Fr2CaCl4 [#139] was studied in r2SCAN+rVV10, where its average Fr Bader charge equals 0.88 e, its average Ca Bader charge equals 1.58 e and its average Cl Bader charge equals -0.84 e. Within DFT (r2SCAN), Ag5Cl2F5 [#2] is found to have a mean atomic volume of 16.6 Å³ per atom. Within r2SCAN+rVV10, C4H5IN4O2 [P-1] is found to have an EFG tensor eigenvalue Vzz for I of 137 ×10²¹ V/m², an asymmetry parameter of the electric field gradient at I of 0.14, an unsigned quadrupole coupling constant (QCC) of I of 2277 MHz and a highest pure quadrupole resonance frequency of iodine of 681 MHz. Ni2PdCu9 [#123] was studied in DFT (r2SCAN), where its N_3d(EF) of Ni in states/(eV·Ni atom) equals 0.64, its N_4d(EF) of Pd in states/(eV·Pd atom) equals 0.16 and its N_3d(EF) of Cu in states/(eV·Cu atom) equals 0.18. BaAg8As4 [I4/m] was studied in DFT (r2SCAN), where its shortest Ag–As bond length equals 2.65 Å and its shortest Ba–As bond length equals 3.57 Å. Within DFT (r2SCAN), tetragonal LaOCl [P4/nmm] is found to have an average electron effective mass of 0.82 m0. Within r2SCAN+SOC, SrYSe2F [#129] is found to have a VB spin splitting of 0.00 meV, a spin-splitting parameter α of the valence band of 0.00 eV Å, a SOC-induced conduction-band spin splitting of 0.00 meV and a linear spin-splitting coefficient of the conduction band of 0.00 eV Å. Within DFT (r2SCAN), LaNb2Al4 [I4/mmm] is found to have a bare intraband plasma frequency ħω_p of 3.66 eV, a minimum unscreened ħω_p over polarizations of 3.33 eV, a lowest-energy plasmon of 15.39 eV, a solar absorptance of an opaque sample of 44 %, a light transmittance τv of a 10 nm layer of 21 % and a width of the energy range where the principal components of Re ε differ in sign of 0.00 eV. Within DFT (r2SCAN), Na2Mg3F8 [#12] is found to have a hull distance of 40 meV per atom, an E_coh of 4.65 eV/atom and a mass per unit volume of 2.79 g/cc. CoPt3Te8 [#12] was studied in r2SCAN+rVV10, where its bare intraband plasma frequency ħω_p equals 3.44 eV, its minimum unscreened ħω_p over polarizations equals 2.93 eV, its lowest-energy plasmon equals 19.02 eV, its solar absorptance of an opaque sample equals 42 %, its light transmittance τv of a 10 nm layer equals 18 % and its width of the energy range where the principal components of Re ε differ in sign equals 0.00 eV. C30H36Cl4Mn2N6 [#2] was studied in hybrid DFT (HSE06), where its calculated band gap Eg equals 3.59 eV. Within DFT (r2SCAN), V6CoRh5 [Immm] is found to have a shortest V–Rh bond length of 2.57 Å and a shortest V–Co bond length of 2.59 Å. InPuSn2Cl8 [#2] was studied in r2SCAN+rVV10, where its ΔEf equals -1.55 eV/atom. Within r2SCAN+rVV10, C10H14LiN5O3 [P-1] is found to have a shear modulus of elasticity of 3.0 GPa, an E-modulus of 7.9 GPa, a Poisson's ratio ν of 0.31, a mass per unit volume of 1.33 g/cc, a bulk modulus (K) of 5.5 GPa and a universal anisotropy index A^U of 6.3. Within DFT (r2SCAN), Fe3CuSb8 [#10] is found to have a mass per unit volume of 7.80 g/cc. Within DFT (r2SCAN), V12ZnGe3 [Pmmm] is found to have a magnetic moment of 0.00 Bohr magnetons per atom.